Computed values

- (0001)-oriented A-type Sc₂O₃ surface, film thickness 11.1 Å: HSE06 calculated Eg 5.65 eV [observed: bulk Sc2O3 (cubic, Ia-3): band gap 6.0 eV]
- Cd2SeTe (P3m1), (11-20) surface, 13.3 Å film: LDA IP 5.51 eV
- SrI₂ (Pnma): PBE+D4 calculated Eg 3.73 eV
- (110)-oriented β-SiC surface, H-terminated 15.4 Å slab: HSE06@PBE calculated Eg 2.61 eV [observed: bulk SiC (3C, F-43m): band gap 2.36 eV (298 K)]